First-principles data

## BaGeN (P4/nmm)
r2SCAN results
net spin moment: 0.00 μB per atom

## defect chalcopyrite HgGa2S4 (I-4)
r2SCAN+rVV10 results
net spin moment: 0.00 μB per atom

## KPtSb2 (#63)
r2SCAN+rVV10 results
net spin moment: 0.00 μB per atom

## TiFeGe (#189)
r2SCAN results
net spin moment: 0.00 μB per atom